DFT results

compound; space group; case; theory; remark; result
C15b-type YbCu₄In; -; neutral indium-on-ytterbium antisite (In_Yb), relative to the pure elements, supercell of 24 atoms; r2SCAN+D4; doubtful: it includes the strain energy of another functional's geometry; formation energy E_f 1.81 eV
S2 Se6 Ta1 W3; #6; neutral tungsten-on-selenium antisite (W_Se) (site 5 of 6), relative to the pure elements, supercell of 24 atoms; HSE06 hybrid DFT; doubtful: it includes the strain energy of another functional's geometry; formation energy E_f 5.92 eV
Hf2 Ir2 La1(100) surface; #139; 6.7 Å thin film; r2SCAN+SOC; -; surface formation energy 1.79 J m⁻²
Cr₂GaC MAX phase; -; arsenic substituting for gallium (As_Ga), 1 of 8 replaced; r2SCAN meta-GGA; doubtful; substitution energy E_sub -1.08 eV